Computed values

Calculations on tetragonal AgCuZnGeTe₄ (I-4) with r²SCAN+rVV10 yield a vibrational free energy (50 K) of 21 meV/atom, a vibrational free energy (100 K) of 14 meV/atom, a vibrational free energy (200 K) of -13 meV/atom, a vibrational free energy (298 K) of -52 meV/atom, a vibrational free energy (600 K) of -215 meV/atom and a vibrational free energy (1000 K) of -491 meV/atom.
Calculations on orthorhombic indium sesquiselenide (Imm2) with r²SCAN+rVV10 yield a vibrational free energy (50 K) of 23 meV/atom, a vibrational free energy (100 K) of 17 meV/atom, a vibrational free energy (200 K) of -10 meV/atom, a vibrational free energy (298 K) of -48 meV/atom, a vibrational free energy (600 K) of -207 meV/atom and a vibrational free energy (1000 K) of -478 meV/atom.
Calculations on rhombohedral Ti₃W(PO₄)₆ (R3) with r2SCAN yield a vibrational free energy (50 K) of 95 meV/atom, a vibrational free energy (100 K) of 93 meV/atom, a vibrational free energy (200 K) of 86 meV/atom, a vibrational free energy (298 K) of 73 meV/atom, a vibrational free energy (600 K) of 2 meV/atom and a vibrational free energy (1000 K) of -143 meV/atom.
Calculations on Chevrel-phase lanthanum molybdenum sulfide with r2SCAN yield a vibrational free energy (50 K) of 44 meV/atom, a vibrational free energy (100 K) of 42 meV/atom, a vibrational free energy (200 K) of 29 meV/atom, a vibrational free energy (298 K) of 7 meV/atom, a vibrational free energy (600 K) of -101 meV/atom and a vibrational free energy (1000 K) of -304 meV/atom.